First-principles data

## wurtzite AlN, V(Al)–Hf(Al) center, charge -1, spin 1/2, about C1 symmetry, nucleus: Al with 4 N at 1.87 to 1.89 Å, 1.89 Å from the atom with the most spin
PBEsol on HSE06 geometries results
remark: the isotropic part lacks core polarization
a_iso(²⁷Al): -19.0 MHz
²⁷Al dipolar hyperfine coupling b (A_∥ = a_iso + 2b): 0.90 MHz

## sapphire (Al₂O₃), Cr(Al) center, charge +2, spin 1/2, about C1 symmetry, nucleus: Al with 6 O at 1.82 to 2.05 Å, 2.84 Å from the atom with the most spin
HSE06 results
remark: the isotropic part lacks core polarization
a_iso(²⁷Al): 15.1 MHz
²⁷Al dipolar hyperfine coupling b (A_∥ = a_iso + 2b): 1.66 MHz